## monoclinic zirconium(IV) oxide in P2<sub>1</sub>/c, F<sub>O</sub>-F<sub>O</sub>
r2SCAN results
relative energy of the most stable configuration found at 3.97 Å separation (q = +2, closest pair set to zero): -0.06 eV
relative energy of the most stable configuration found at 4.03 Å separation (q = +2, closest pair set to zero): -0.07 eV
relative energy of the most stable configuration found at 4.81 Å separation (q = +2, closest pair set to zero): -0.01 eV
relative energy of the most stable configuration found at 5.03 Å separation (q = +2, closest pair set to zero): -0.03 eV

## BaGe4O9 in P321, Ge vacancy, site 6g at 0.15 0.66 0.59
HSE06 results
transition level (2-/4-) above E<sub>v</sub>: 3.39 eV
transition level (2-/4-) below E<sub>c</sub>: 1.80 eV